According to r2SCAN ΔSCF, Au on Zn's site in zinc-blende ZnSe [F-43m] (charge -1, atom: Zn with 4 Se at 2.41 to 2.47 Å, 4.0 Å from the defect) (remark: such values missed their lab check, which had only other elements) has a Zn 2p core-level shift relative to the perfect crystal of -0.42 eV, an initial-state term of ΔE$_B$(Zn 2p) (defective minus perfect crystal) of -0.40 eV and a final-state relaxation contribution to the Zn 2p BE shift from the perfect-lattice value of -0.02 eV.